Pb5MgSe3Te3 [P3m1], ε_biax = -4.5% in the (11-20) plane, all other strains zero by DFT-HSE06 -> computed lowest direct band-gap energy E_dir 0.760 eV, mean biaxial stress (tension positive) -6.363 GPa